Simulation summary

compound & space group & case & functional & result \\
\hline
CsRb2CdH5 (cesium rubidium cadmium hydride) & I4/mcm & Cd_Rb center & r2SCAN with HSE06 band edges & (+/−) charge transition level above the VBM 2.33 eV; (+/−) charge transition level below the CBM 1.46 eV \\
cubic Laves phase CaPt2 & - & (100) slab, terminated by half a plane of Ca, with 2 Pt beneath & r2SCAN meta-GGA & Δz of surface Ca (positive away from the slab center) -0.19 Å \\
stannite Ag2CdGeSe4 & I-42m & (103) slab, Ag-terminated, with Se beneath, from the bulk band edges & HSE06 hybrid DFT & valence band maximum below the vacuum level 5.78 eV \\
spinel ZnRh2O4 & - & H_i center, at the chemical potential limit most favorable to the defect & r2SCAN with HSE06 band edges & formation energy with the Fermi level at midgap 2.00 eV \\